Relaxed structures from a DFT study of one H2 molecule in amorphous As2Se3

They can include metastable forms, forms that only their symmetry keeps from distorting, and reference structures, such as a clean host or a free molecule. Many lattices were held, and may come from another functional. Learned potentials proposed many of the starting structures, and made any amorphous part.

A cell of the film with one added H2 (42 As, 2 H and 63 Se atoms), relaxed in r2SCAN+rVV10:
107
Lattice="14.4986 0.0658 0.3982 0.066 14.5726 -0.5141 0.3982 -0.5143 14.3585" pbc="T T T"
Se 4.438 5.491 0.14
As 11.829 3.482 0.435
As 1.001 13.882 0.523
Se 7.745 3.229 0.588
Se 8.546 13.593 0.551
Se 12.461 7.083 0.908
Se 3.279 14.072 1.284
As 14.537 5.947 1.37
As 8.847 8.551 1.357
Se 0.362 11.662 1.352
Se 2.657 3.275 1.518
Se 11.012 1.559 1.64
Se 13.785 3.656 1.819
Se 10.123 10.498 1.825
Se 3.966 10.311 1.853
As 4.896 4.097 2.014
As 7.051 12.867 2.281
As 8.951 2.378 2.559
As 3.502 8.035 2.64
Se 1.152 8.555 2.786
As 9.755 4.743 2.883
Se 6.871 8.452 2.873
Se 11.578 13.179 3.145
Se 5.952 0.428 3.226
Se 0.162 6.484 3.31
As 5.47 10.439 3.708
Se 10.24 7.833 3.82
As 13.862 12.589 3.778
As 2.222 -0.073 3.936
As 2.143 3.688 3.873
Se 7.616 5.173 3.894
Se 4.033 5.173 4.091
Se 8.272 13.08 4.364
As 8.146 7.443 4.739
Se 3.635 12.986 4.699
Se 11.222 4.489 4.773
Se 13.146 10.532 4.799
Se 3.341 1.815 4.922
Se 4.295 8.705 4.889
As 10.95 11.606 4.906
Se 13.608 1.645 5.095
As 11.199 2.13 5.23
As 1.719 11.739 5.492
As 6.535 0.106 5.641
Se 7.651 2.231 5.798
Se 7.627 10.372 6.49
Se 11.176 13.335 6.613
As 1.981 4.458 6.928
H 5.154 4.798 6.854
Se 2.356 6.813 6.898
Se 0.748 13.426 6.982
As 6.006 11.949 7.207
Se 2.904 10.723 7.333
As 13.794 2.173 7.436
Se 14.089 4.584 7.436
Se 10.971 6.814 7.408
H 5.134 5.18 7.498
Se 11.407 2.365 7.676
Se 8.166 4.818 7.822
Se 14.064 8.832 7.761
Se 7.582 13.701 7.938
Se 10.724 10.103 8.06
As 8.114 2.423 8.168
Se 3.817 -0.07 8.333
As 12.189 12.024 8.351
As 7.801 8.929 8.475
As 2.376 12.762 8.647
As 0.828 7.24 8.709
Se 5.397 8.664 8.832
As 12.044 8.318 8.983
As 10.15 5.296 9.083
Se 5.958 2.456 9.237
Se 2.673 4.06 9.243
As 5.511 10.946 9.528
As 5.746 0.127 9.818
Se 2.204 8.675 10.081
Se 11.242 13.349 10.133
As 0.74 3.111 10.226
Se 7.804 10.644 10.163
Se 9.185 6.945 10.647
Se 14.109 11.031 10.617
Se 1.556 0.89 10.871
Se 4.836 5.781 10.961
As 13.344 13.235 11.367
Se 8.796 3.689 11.625
As 2.813 6.915 11.657
As 4.054 13.575 11.666
Se 12.173 5.184 11.807
As 6.097 7.499 12.135
Se 8.258 0.206 12.195
Se 1.305 3.9 12.439
As 9.895 5.639 12.549
Se 11.916 8.819 12.62
Se 1.946 12.722 12.621
Se 5.875 12.446 12.798
As 13.384 6.928 12.943
As 13.868 10.28 12.912
Se 4.587 1.172 13
Se 13.023 1.54 12.974
Se 4.037 8.497 13.002
As 0.887 1.588 13.108
As 9.567 1.999 13.148
Se 12.828 12.357 13.579
As 6.601 0.076 13.989
Se 6.863 6.148 14.022
As 9.781 10.928 14.048
Se 7.918 9.409 14.055

A cell of the film with one added H2 (42 As, 2 H and 63 Se atoms), relaxed in r2SCAN+rVV10:
107
Lattice="14.4986 0.0658 0.3982 0.066 14.5726 -0.5141 0.3982 -0.5143 14.3585" pbc="T T T"
Se 4.445 5.538 0.225
As 11.881 3.498 0.422
Se 8.579 13.619 0.541
As 1.03 13.899 0.522
Se 7.705 3.287 0.573
Se 12.487 7.048 0.921
As 0.076 5.862 0.993
Se 3.305 14.093 1.287
As 8.87 8.601 1.378
Se 0.375 11.694 1.377
Se 10.961 1.588 1.569
Se 2.706 3.303 1.583
Se 13.838 3.626 1.819
Se 3.989 10.314 1.832
Se 10.163 10.538 1.825
As 4.944 4.134 2.085
As 7.071 12.887 2.261
As 8.946 2.464 2.53
As 3.514 8.058 2.66
As 9.756 4.837 2.781
Se 1.159 8.56 2.773
Se 6.886 8.514 2.895
Se 5.977 0.448 3.218
Se 11.596 13.226 3.192
Se 0.194 6.485 3.326
As 5.46 10.495 3.715
Se 10.259 7.893 3.826
As 13.879 12.623 3.806
As 2.246 -0.071 3.942
As 2.199 3.703 3.942
Se 7.649 5.225 3.883
Se 4.098 5.177 4.179
Se 8.284 13.084 4.348
Se 11.276 4.593 4.626
As 8.164 7.486 4.745
Se 3.654 12.976 4.7
Se 13.164 10.549 4.795
Se 4.275 8.774 4.905
As 10.974 11.625 4.93
Se 13.646 1.709 4.979
Se 3.375 1.797 4.955
As 11.235 2.224 5.036
As 1.746 11.71 5.501
As 6.578 0.141 5.625
Se 7.758 2.232 5.784
Se 7.63 10.412 6.477
Se 11.203 13.33 6.662
Se 2.43 6.74 6.925
As 2.008 4.391 6.978
Se 0.744 13.387 6.977
As 6.01 11.983 7.216
As 13.743 2.144 7.343
Se 14.11 4.546 7.443
Se 11.001 6.753 7.394
Se 2.933 10.727 7.356
Se 11.355 2.416 7.469
Se 14.102 8.766 7.714
Se 8.076 4.879 7.795
Se 10.75 10.027 7.958
Se 7.576 13.739 7.955
As 8.095 2.488 8.172
Se 3.799 -0.065 8.314
As 7.8 8.939 8.438
As 12.145 11.959 8.394
As 0.855 7.191 8.696
As 2.375 12.767 8.656
Se 5.404 8.69 8.837
As 12.078 8.277 8.942
Se 5.89 2.508 9.121
As 10.061 5.319 9.079
Se 2.659 4.067 9.312
As 5.548 10.97 9.538
As 5.719 0.192 9.793
Se 2.187 8.647 10.087
Se 7.849 10.646 10.135
As 0.729 3.08 10.267
Se 11.087 13.044 10.274
H 11.163 1.473 10.382
H 11.148 2.215 10.491
Se 9.176 7.034 10.607
Se 14.163 10.989 10.631
Se 1.569 0.867 10.902
Se 4.828 5.805 11.006
As 13.275 13.153 11.352
Se 8.653 3.822 11.647
As 2.781 6.899 11.682
As 4.087 13.6 11.671
Se 12.093 5.165 11.814
Se 8.274 0.3 12.181
As 6.046 7.547 12.181
Se 1.298 3.884 12.471
As 9.83 5.737 12.537
Se 11.956 8.796 12.628
Se 1.989 12.722 12.627
Se 5.935 12.481 12.772
As 13.376 6.868 12.943
As 13.936 10.219 12.918
Se 4.598 1.194 13.029
Se 13.076 1.494 13.024
Se 3.965 8.507 13.038
As 9.535 2.133 13.117
As 0.93 1.564 13.153
Se 12.925 12.308 13.602
As 6.633 0.114 13.987
Se 7.966 9.443 14.043
As 9.829 10.959 14.04
Se 6.84 6.237 14.081

A cell of the film with one added H2 (42 As, 2 H and 63 Se atoms), relaxed in r2SCAN+rVV10:
107
Lattice="14.4986 0.0658 0.3982 0.066 14.5726 -0.5141 0.3982 -0.5143 14.3585" pbc="T T T"
Se 4.554 5.514 0.105
As 11.759 3.529 0.412
As 0.929 13.973 0.524
Se 7.702 3.245 0.572
Se 8.449 13.767 0.569
Se 12.33 7.158 0.942
As 8.677 8.726 1.175
Se 3.21 14.145 1.296
Se 2.663 3.345 1.415
As 14.43 6.071 1.368
Se 0.229 11.787 1.396
Se 10.992 1.647 1.714
Se 13.753 3.744 1.733
Se 9.911 10.651 1.822
Se 3.631 10.507 1.864
As 4.893 4.144 2.031
As 6.916 12.972 2.238
Se 6.591 8.561 2.503
As 8.889 2.451 2.567
As 3.291 8.173 2.555
As 9.609 4.856 2.845
Se 0.953 8.65 2.826
Se 11.461 13.253 3.242
Se 5.895 0.538 3.282
As 5.302 10.538 3.564
As 2.008 3.772 3.715
Se 14.532 6.605 3.719
Se 9.897 7.935 3.719
As 13.761 12.708 3.849
Se 7.456 5.182 3.89
As 2.152 -0.079 3.959
Se 3.9 5.266 4.013
Se 8.129 12.986 4.333
As 7.719 7.576 4.46
Se 13.693 1.79 4.713
Se 11.15 4.637 4.688
Se 3.664 13.056 4.712
Se 4.177 8.786 4.783
Se 3.143 1.907 4.909
Se 13.106 10.623 4.872
As 10.877 11.621 4.957
As 11.305 2.265 5.104
As 1.814 11.687 5.504
As 6.55 0.13 5.683
Se 7.84 2.147 5.8
Se 7.742 10.365 6.594
H 9.34 7.276 6.724
Se 11.06 13.294 6.713
Se 0.226 4.406 6.804
H 8.588 7.28 6.787
Se 0.769 13.314 6.997
As 14.16 2.104 7.061
As 2.614 4.37 7.102
Se 2.779 6.771 7.109
As 6.082 11.937 7.209
Se 3.032 10.727 7.35
Se 11.813 2.505 7.495
Se 11.656 6.522 7.584
Se 8.431 4.689 7.75
Se 14.334 8.78 7.799
Se 7.619 13.733 7.899
Se 10.878 9.901 8.053
As 8.313 2.318 8.167
Se 3.835 -0.033 8.325
As 12.136 11.961 8.392
As 7.932 9.084 8.69
As 2.443 12.758 8.652
As 1.065 7.153 8.754
Se 5.518 8.763 8.994
As 10.387 5.142 9.11
As 12.348 8.27 9.094
Se 6.124 2.474 9.175
Se 2.877 3.991 9.495
As 5.578 11.076 9.574
As 5.78 0.166 9.787
As 0.788 3.152 10.211
Se 2.292 8.65 10.2
Se 11.072 13.113 10.23
Se 7.865 10.88 10.279
Se 9.37 6.869 10.545
Se 14.116 11.026 10.669
Se 1.422 0.869 10.849
Se 5.024 5.81 10.889
As 13.229 13.214 11.352
Se 8.899 3.632 11.592
As 3.042 6.908 11.736
As 3.97 13.609 11.654
Se 12.286 5.208 11.851
As 6.344 7.474 12.083
Se 8.175 0.217 12.186
Se 1.269 3.887 12.459
As 9.973 5.599 12.512
Se 1.87 12.764 12.631
Se 11.815 8.895 12.661
Se 4.494 1.233 12.912
Se 5.761 12.51 12.854
Se 12.93 1.563 12.965
As 13.329 7.043 13.006
Se 4.342 8.52 12.98
As 13.799 10.311 12.968
As 0.796 1.581 13.092
As 9.542 1.948 13.173
Se 12.811 12.418 13.613
Se 7.848 9.643 13.867
As 6.493 0.158 13.968
Se 7.044 6.034 13.95
As 9.718 11.142 14.024

A cell of the film with one added H2 (42 As, 2 H and 63 Se atoms), relaxed in r2SCAN+rVV10:
107
Lattice="14.4986 0.0658 0.3982 0.066 14.5726 -0.5141 0.3982 -0.5143 14.3585" pbc="T T T"
Se 4.45 5.505 0.182
As 11.866 3.481 0.441
Se 8.547 13.595 0.52
As 0.971 13.864 0.521
Se 7.753 3.199 0.572
Se 12.511 7.033 0.873
As 0.082 5.836 0.985
As 8.871 8.582 1.273
Se 0.381 11.631 1.333
Se 3.243 14.085 1.283
Se 2.692 3.293 1.543
Se 11.02 1.548 1.61
Se 10.185 10.522 1.658
Se 13.807 3.621 1.846
Se 3.944 10.268 1.922
As 4.92 4.12 2.06
As 7.07 12.837 2.255
As 8.957 2.347 2.543
As 3.567 7.959 2.691
Se 6.931 8.5 2.833
As 9.765 4.715 2.853
Se 1.223 8.492 2.859
Se 11.651 13.258 3.106
Se 5.938 0.385 3.182
Se 0.17 6.437 3.324
Se 10.282 7.782 3.664
As 5.479 10.418 3.741
Se 7.627 5.188 3.849
As 13.901 12.569 3.757
As 2.201 -0.042 3.937
As 2.16 3.676 3.904
Se 4.039 5.168 4.167
Se 8.277 13.086 4.343
As 8.209 7.454 4.67
Se 13.125 10.523 4.737
As 10.923 11.597 4.712
Se 3.566 12.971 4.69
Se 11.199 4.482 4.775
Se 3.382 1.81 4.92
Se 4.414 8.616 4.922
Se 13.557 1.619 5.159
As 11.147 2.118 5.206
As 1.635 11.742 5.463
As 6.508 0.099 5.598
Se 7.574 2.248 5.755
H 10.85 9.279 5.99
H 10.836 9.659 6.642
Se 7.787 10.39 6.576
Se 10.961 13.078 6.659
Se 2.153 6.821 6.803
As 1.782 4.469 6.892
Se 0.655 13.377 6.995
As 6.055 11.917 7.131
Se 2.826 10.684 7.283
As 13.649 2.139 7.504
Se 13.894 4.562 7.496
Se 10.785 6.888 7.461
Se 11.251 2.275 7.659
Se 7.929 4.877 7.825
Se 13.852 8.843 7.859
Se 7.53 13.717 7.921
As 7.979 2.478 8.136
Se 3.757 -0.118 8.28
As 12.169 11.847 8.344
As 7.833 9.002 8.588
As 2.334 12.712 8.622
As 0.71 7.227 8.7
Se 5.399 8.656 8.745
As 9.951 5.305 9.053
Se 5.819 2.451 9.178
Se 2.579 4.156 9.192
As 11.96 8.123 9.197
Se 10.665 10.161 9.338
As 5.375 10.941 9.406
As 5.664 0.115 9.776
Se 11.65 13.648 9.849
Se 2.15 8.634 10.038
As 0.719 3.126 10.24
Se 7.605 10.719 10.268
Se 14.247 11.077 10.582
Se 9.098 6.923 10.713
Se 1.609 0.921 10.845
Se 4.807 5.781 10.959
As 13.534 13.27 11.361
Se 8.756 3.648 11.629
As 2.781 6.904 11.647
As 4.059 13.584 11.674
Se 12.126 5.117 11.783
As 6.055 7.511 12.125
Se 8.279 0.163 12.159
Se 1.331 3.911 12.441
Se 12.016 8.75 12.541
As 9.867 5.578 12.57
Se 1.957 12.711 12.63
Se 5.855 12.432 12.818
As 13.422 6.826 12.898
As 13.922 10.268 12.854
Se 4.608 1.175 13.009
Se 13.07 1.533 12.986
Se 3.99 8.504 12.986
As 0.938 1.588 13.095
As 9.571 1.958 13.128
Se 12.78 12.3 13.481
As 9.728 10.947 13.926
As 6.629 0.056 13.968
Se 6.854 6.174 14.017
Se 7.858 9.448 14.033

A cell of the film with one added H2 (42 As, 2 H and 63 Se atoms), relaxed in r2SCAN+rVV10:
107
Lattice="14.1079 -0.1771 -0.0477 -0.1862 14.6482 0.2747 -0.0532 0.2652 14.6009" pbc="T T T"
As 3.084 11.674 0.432
As 9.647 6.205 0.787
Se 4.725 9.929 0.763
Se 0.154 6.188 0.905
As 10.641 12.541 0.899
H 7.003 3.844 1.017
Se 2.385 6.972 1.024
Se 8.598 0.594 1.321
H 7.392 3.251 1.26
Se 2.564 0.448 1.443
As 12.4 0.716 1.537
As 4.606 1.783 1.46
Se 12.402 11.138 1.734
Se 10.389 8.187 1.9
Se 6.373 6.449 2.037
As 0.152 12.901 2.046
Se 3.829 4.002 2.078
Se 8.722 11.513 2.133
Se 5.479 13.34 2.157
Se 1.682 11.028 2.308
Se 13.571 2.448 2.74
As 10.376 1.497 2.785
As 6.984 8.459 3.209
As 7.689 13.639 3.171
As 12.027 7.417 3.542
Se 11.103 5.201 3.699
As 7.62 5.185 3.762
Se 4.792 9.458 3.846
As 1.058 1.227 3.971
As 4.132 13.449 4.168
Se 4.239 1.233 4.413
Se -0.096 13.642 4.351
Se 3.199 6.728 4.613
Se 10.24 14.416 4.681
As 1.902 4.706 5.043
As 6.556 1.712 5.114
Se 7.465 7.143 5.168
Se 13.893 10.254 5.152
Se 6.065 4.092 5.269
Se 10.911 8.662 5.298
As 12.232 4.447 5.725
Se 5.843 12.869 5.754
Se 0.05 6.077 5.873
As 2.07 10.6 6.001
Se 9.441 2.695 6.095
Se 5.154 9.361 6.145
Se 0.155 1.808 6.174
As 12.953 8.618 6.617
As 10.901 0.922 6.778
As 3.795 7.439 6.849
Se 3.029 4.093 7.054
Se 11.043 5.753 7.385
As 10.982 11.574 7.383
As 4.565 14.09 7.435
Se 6.311 1.295 7.503
As 2.16 1.853 7.49
Se 8.635 10.869 7.514
Se 1.646 12.437 7.552
Se 1.971 8.868 7.663
As 9.719 3.919 8.222
Se 9.101 14.239 8.268
Se 12.118 9.83 8.55
Se 6.547 8.38 8.679
As 8.951 8.796 8.686
As 13.761 4.042 8.94
Se 11.318 2.383 9.09
Se 5.084 12.562 9.238
Se 12.72 14.061 9.434
Se 1.152 6.165 9.486
As 2.805 11.753 9.545
As 10.632 12.805 9.48
Se 1.135 2.345 9.591
Se 6.169 4.417 10.259
Se 3.922 7.356 10.476
Se 9.383 6.141 10.571
Se 1.959 13.766 10.647
Se 6.426 0.696 10.794
As 8.546 1.928 10.807
Se 9.003 9.807 10.902
As 6.194 8.061 11.012
As 13.874 12.649 11.001
Se 12.801 4.343 11.126
As 4.14 5.126 11.409
As 7.526 13.394 11.598
As 0.63 5.909 11.791
Se 13.775 7.922 11.941
Se 5.542 10.224 11.868
As 7.634 5.256 11.997
As 10.083 7.955 12.078
Se 9.492 14.711 12.097
As 13.142 1.276 12.311
Se 8.594 3.222 12.844
Se 1.11 2.49 13.054
Se 1.977 10.667 13.238
Se 13.362 13.597 13.21
As 3.845 9.125 13.28
Se 9.949 11.539 13.531
As 2.554 0.661 13.568
Se 4.504 2.067 13.579
Se 5.082 5.772 13.557
Se 8.375 7.847 13.791
Se 6.561 13.237 13.826
Se 11.517 5.869 14.022
Se 11.697 2.046 14.115
As 12.9 7.864 14.174
As 7.65 11.187 14.425
As 2.964 5.126 14.604

A cell of the film with one added H2 (42 As, 2 H and 63 Se atoms), relaxed in r2SCAN+rVV10:
107
Lattice="14.1079 -0.1771 -0.0477 -0.1862 14.6482 0.2747 -0.0532 0.2652 14.6009" pbc="T T T"
As 2.995 11.688 0.416
As 9.669 6.188 0.823
Se 4.616 9.928 0.75
Se 0.16 6.122 0.967
As 10.537 12.581 0.967
Se 2.384 6.922 1.056
Se 8.455 0.691 1.311
Se 2.514 0.487 1.415
As 12.328 0.742 1.474
As 4.619 1.727 1.472
Se 12.325 11.171 1.728
Se 10.427 8.185 1.909
Se 6.365 6.39 1.989
As 0.08 12.924 2.047
Se 3.932 3.978 2.089
Se 8.623 11.588 2.214
Se 5.414 13.32 2.178
Se 1.591 11.028 2.28
As 10.302 1.562 2.706
Se 13.499 2.436 2.741
As 7.014 8.412 3.13
As 7.632 13.742 3.214
As 12.055 7.424 3.569
As 7.638 5.128 3.692
Se 11.122 5.212 3.711
Se 4.845 9.429 3.829
As 1.01 1.22 3.942
As 4.072 13.448 4.177
Se 4.21 1.229 4.436
Se -0.144 13.644 4.357
Se 3.191 6.756 4.584
Se 10.19 14.45 4.561
As 1.888 4.734 4.997
As 6.548 1.698 5.082
Se 7.548 7.106 5.083
Se 6.106 4.084 5.25
Se 13.935 10.26 5.195
Se 10.952 8.663 5.341
As 12.232 4.449 5.741
Se 5.776 12.836 5.762
Se 0.051 6.084 5.904
As 2.127 10.585 6.007
Se 9.48 2.647 6.064
Se 5.229 9.303 6.122
Se 0.151 1.826 6.152
As 12.997 8.621 6.657
As 10.932 0.897 6.821
As 3.832 7.41 6.825
Se 3.05 4.097 6.981
As 2.184 1.859 7.418
Se 11.006 5.737 7.389
Se 6.388 1.298 7.472
As 11.009 11.569 7.458
As 4.6 14.124 7.46
Se 8.667 10.849 7.577
Se 1.747 12.437 7.553
Se 2.046 8.865 7.678
As 9.702 3.873 8.189
Se 9.129 14.218 8.326
Se 12.156 9.814 8.601
Se 6.575 8.351 8.687
As 8.98 8.765 8.721
As 13.799 4.03 8.9
Se 11.339 2.332 9.007
Se 5.185 12.636 9.274
Se 12.781 14.07 9.413
Se 1.198 2.353 9.539
Se 1.139 6.166 9.482
As 10.689 12.816 9.545
As 2.913 11.795 9.564
Se 6.179 4.398 10.303
Se 3.924 7.334 10.444
Se 9.38 6.045 10.64
Se 2.068 13.84 10.599
Se 6.554 0.795 10.813
Se 9.027 9.75 10.942
As 6.18 8.061 11.018
As -0.104 12.863 11.009
As 8.61 2.059 11.13
Se 12.811 4.277 11.085
As 4.126 5.112 11.402
As 7.599 13.46 11.669
As 0.656 5.804 11.788
Se 5.518 10.225 11.872
H 12.324 10.354 11.937
Se 13.84 7.81 11.981
Se 9.688 0.122 12.083
As 7.562 5.325 12.073
As 10.114 7.883 12.099
As 13.229 1.255 12.246
H 12.343 10.544 12.66
Se 1.21 2.464 12.952
Se 8.374 3.338 13.18
Se 1.916 10.697 13.189
Se 13.458 13.587 13.18
As 3.778 9.143 13.25
As 2.616 0.634 13.547
Se 4.572 2.036 13.596
Se 5.041 5.798 13.551
Se 9.818 11.563 13.616
Se 8.413 7.835 13.815
Se 6.454 13.252 13.819
Se 11.788 2.101 14.023
Se 11.523 5.816 14.053
As 12.933 7.785 14.208
As 7.531 11.23 14.506
As 2.975 5.078 14.643

A cell of the film with one added H2 (42 As, 2 H and 63 Se atoms), relaxed in r2SCAN+rVV10:
107
Lattice="14.1079 -0.1771 -0.0477 -0.1862 14.6482 0.2747 -0.0532 0.2652 14.6009" pbc="T T T"
As 3.079 11.676 0.425
Se 4.714 9.911 0.684
As 10.68 12.576 0.787
As 9.678 6.152 0.856
Se 0.146 6.176 0.98
Se 2.38 6.954 1.059
Se 2.573 0.431 1.425
Se 8.534 0.667 1.363
As 4.626 1.753 1.421
As 12.379 0.733 1.512
Se 12.387 11.166 1.719
Se 10.41 8.163 1.935
Se 6.314 6.317 1.954
Se 8.757 11.544 1.987
As 0.159 12.906 2.026
Se 3.834 3.96 2.061
Se 5.496 13.305 2.139
Se 1.681 11.028 2.305
Se 13.565 2.452 2.722
As 10.367 1.511 2.79
As 6.969 8.369 3.027
As 7.717 13.61 3.141
As 12.035 7.419 3.604
As 7.625 5.112 3.662
Se 11.115 5.201 3.745
Se 4.814 9.404 3.765
As 1.062 1.239 3.946
As 4.148 13.436 4.149
Se -0.09 13.654 4.329
Se 4.257 1.217 4.388
H 7.835 10.614 4.416
Se 3.151 6.743 4.575
Se 10.248 14.398 4.645
As 1.856 4.727 5.024
Se 7.557 7.127 5.002
As 6.578 1.706 5.075
H 8.116 10.561 5.111
Se 6.1 4.085 5.231
Se 13.906 10.284 5.199
Se 10.934 8.657 5.38
As 12.217 4.45 5.782
Se 5.836 12.866 5.765
Se 0.034 6.087 5.941
As 2.103 10.627 5.999
Se 9.471 2.66 6.067
Se 5.205 9.297 6.059
Se 0.156 1.819 6.15
As 12.992 8.641 6.676
As 10.923 0.894 6.783
As 3.807 7.428 6.802
Se 3.057 4.091 6.983
Se 10.98 5.742 7.417
As 4.584 14.149 7.42
Se 6.361 1.323 7.466
As 2.158 1.876 7.468
As 10.975 11.561 7.484
Se 1.703 12.474 7.547
Se 2.042 8.904 7.669
Se 8.627 10.888 7.746
As 9.684 3.862 8.211
Se 9.119 14.225 8.298
Se 12.145 9.823 8.626
Se 6.566 8.302 8.65
As 8.967 8.737 8.746
As 13.712 4.053 8.918
Se 11.31 2.344 9.058
Se 5.124 12.692 9.274
Se 1.04 6.231 9.443
Se 12.752 14.088 9.447
As 10.664 12.838 9.549
Se 1.14 2.4 9.564
As 2.861 11.813 9.551
Se 6.143 4.381 10.301
Se 3.873 7.296 10.395
Se 1.984 13.812 10.645
Se 9.348 5.995 10.661
Se 6.556 0.834 10.794
As 6.127 8.029 10.975
Se 8.983 9.676 10.979
As 8.599 2.109 11.149
Se 12.782 4.323 11.126
As -0.199 12.847 11.051
As 4.073 5.086 11.377
As 7.629 13.499 11.572
As 0.619 5.889 11.759
Se 5.452 10.21 11.769
Se 9.71 0.156 12.026
Se 13.778 7.897 11.995
As 7.507 5.317 12.086
As 10.096 7.828 12.122
As 13.15 1.28 12.293
Se 1.13 2.474 13.023
Se 8.311 3.339 13.224
As 3.772 9.141 13.217
Se 1.926 10.711 13.23
Se 13.366 13.602 13.216
Se 9.981 11.544 13.433
Se 4.513 2.023 13.546
Se 4.982 5.786 13.524
As 2.551 0.633 13.551
Se 6.543 13.223 13.732
Se 8.401 7.772 13.843
Se 11.722 2.097 14.093
Se 11.539 5.818 14.084
As 12.897 7.831 14.227
As 7.68 11.2 14.316
As 2.904 5.107 14.619

A cell of the film with one added H2 (42 As, 2 H and 63 Se atoms), relaxed in r2SCAN+rVV10:
107
Lattice="14.1079 -0.1771 -0.0477 -0.1862 14.6482 0.2747 -0.0532 0.2652 14.6009" pbc="T T T"
As 3.043 11.658 0.417
Se 4.668 9.887 0.663
As 9.663 6.233 0.827
Se 0.094 6.153 0.916
As 10.659 12.546 0.935
Se 2.336 6.895 1.098
Se 8.461 0.674 1.302
Se 2.559 0.46 1.384
As 12.353 0.777 1.375
As 4.656 1.705 1.447
Se 12.404 11.127 1.756
Se 6.326 6.376 1.946
Se 10.459 8.214 1.923
As 0.157 12.89 2.038
Se 3.926 3.944 2.084
Se 8.707 11.563 2.143
Se 5.472 13.281 2.176
Se 1.68 11.02 2.323
As 10.334 1.57 2.636
Se 13.525 2.445 2.665
As 6.988 8.415 3.051
As 7.702 13.689 3.188
As 7.635 5.135 3.632
As 12.085 7.412 3.571
Se 11.127 5.202 3.67
Se 4.833 9.428 3.782
As 1.038 1.243 3.879
As 4.13 13.417 4.181
Se -0.093 13.66 4.323
Se 4.22 1.203 4.412
Se 10.289 14.44 4.464
Se 3.114 6.777 4.564
As 1.826 4.746 4.973
Se 7.582 7.131 5
As 6.552 1.722 5.061
Se 6.126 4.11 5.221
Se 13.933 10.287 5.237
Se 10.99 8.603 5.378
As 12.159 4.435 5.73
Se 5.806 12.857 5.817
Se -0.013 6.067 5.933
Se 9.474 2.59 5.99
As 2.139 10.616 6.011
Se 0.115 1.854 6.064
Se 5.223 9.286 6.074
As 13.036 8.617 6.697
As 10.928 0.843 6.764
As 3.808 7.413 6.796
Se 3.045 4.072 6.908
Se 10.858 5.701 7.35
As 2.095 1.88 7.394
As 4.582 14.217 7.448
Se 6.376 1.373 7.45
Se 8.618 10.767 7.519
As 10.958 11.498 7.459
Se 1.769 12.486 7.538
Se 2.078 8.908 7.696
As 9.602 3.791 8.135
Se 9.091 14.171 8.22
Se 6.526 8.247 8.635
Se 12.112 9.771 8.634
As 8.918 8.72 8.726
As 13.593 4.072 8.828
Se 11.251 2.275 8.971
Se 0.983 2.397 9.44
Se 0.971 6.198 9.376
Se 5.127 12.919 9.402
Se 12.702 13.981 9.426
As 10.592 12.772 9.514
As 2.914 11.863 9.562
H 4.359 1.785 10.095
H 3.65 1.994 10.218
Se 6.211 4.384 10.391
Se 3.84 7.214 10.385
Se 1.913 13.802 10.638
Se 9.334 6.021 10.714
Se 6.944 1.015 10.862
Se 8.892 9.737 10.934
As 6.072 8.009 10.966
As 13.873 12.61 11.028
Se 12.727 4.281 11.074
As 4.098 5.031 11.411
As 8.944 2.242 11.48
As 0.572 5.843 11.696
Se 5.368 10.183 11.745
As 7.865 13.6 11.691
Se 13.767 7.867 11.927
As 10.065 7.923 12.092
As 13.287 1.268 12.194
As 7.516 5.384 12.183
Se 9.888 0.193 12.354
Se 1.304 2.434 12.867
As 3.708 9.114 13.205
Se 1.86 10.689 13.241
Se 13.422 13.614 13.227
As 2.673 0.6 13.514
Se 8.302 3.49 13.484
Se 4.639 1.987 13.574
Se 4.95 5.801 13.552
Se 9.96 11.548 13.557
Se 6.559 13.242 13.736
Se 8.392 7.888 13.833
Se 11.921 2.257 13.958
Se 11.49 5.891 14.015
As 12.907 7.859 14.173
As 7.653 11.241 14.421
As 2.909 5.059 14.672
